First-principles data

r²SCAN gives a Ga atom (bonded to 4 O; 3.06 Å from the defect) at an O vacancy (charge 0; the missing O was bonded to 2 In and 1 Ga; nearest metals In at 1.7 Å, In at 2.1 Å, Ga at 2.4 Å, Ga at 3.1 Å and Ga at 3.4 Å) in amorphous InGaZnO4 (cooled at 270 K/ps) (remark: not checked against measurements; a learned potential made the glass; the structure isn't a minimum in HSE06; with the core hole its sign may differ) a Ga 1s BE shift (initial state only) vs. mean Ga BE of the defect-free film of 0.20 eV and an initial-state Ga 1s core-level shift (CLS) from the same atom's binding energy in the pristine structure of 0.04 eV.